| crystal | space group | system | theory | remark | result |
|---|---|---|---|---|---|
| tetragonal BiScOS2 | P4/nmm | - | GGA-PBEsol | - | density 5.908 g/cm³; mean distance to the nearest neighbour 2.388 Å; lattice constant a 3.778 Å; lattice constant c 13.16 Å; mean distance from the Bi site to its 4 nearest neighbours 2.298 Å |
| triclinic Cr4Al11 | P-1 | uniaxial [100] strain of +3.6% | r²SCAN | - | density of states within about 0.4 eV of the Fermi level 0.376 states/eV per atom; spin polarisation near the Fermi level -45.77 %; largest spin moment on one atom 2.117 μB |
| monoclinic TiTeSe2 | Pm | uniaxial [100] strain of +1.2% | r2SCAN+D3(BJ) | - | energy relative to the unstrained cell 1.033 meV/atom; uniaxial stress, positive in tension 1.293 GPa |
| cubic Cs2RbAsF6 | Fm-3m | - | HSEsol | - | calculated smallest direct gap 5.769 eV; median energy of the optical transitions 13.42 eV |
| Ti3NbCu2 | P4/mmm | +2.4% biaxial strain in the (100) plane | GGA-PBEsol | - | density of states within about 0.2 eV of the Fermi level 1.425 states/eV per atom; mean in-plane stress, positive in tension -1.532 GPa |
| orthorhombic CSi5 | C222 | - | GGA-PBEsol | - | volume 16.3 Å³/atom |
| orthorhombic Nb2WCo5Ni4 | Pmm2 | - | vdW-DF-C09 | - | density of states within about 0.4 eV of the Fermi level 0.655 states/eV per atom |
| Cs2K2CdAsP | R-3m | R-3m order with 100% unlike pairs | PET-OMAD-S (machine-learned potential) | - | transverse speed of sound in a polycrystal 1.300 km/s; elastic Debye temperature 126.4 K |
| cubic FeMgIn3 | Pm-3m | - | HSE | not the ground state; doubtful | calculated band gap 0.00 eV |
| hexagonal BaAu3Cu2 | P6/mmm | - | TM | - | calculated band gap 0.00 eV |
| monoclinic ordered Sn0.5Ge0.5Si2N4 | Pm | - | GFN1-xTB (tight binding) | - | volume 11.8 Å³/atom |
| trigonal Sr3In3Ge2NbO14 | P321 | - | r²SCAN | - | calculated band gap 3.26 eV |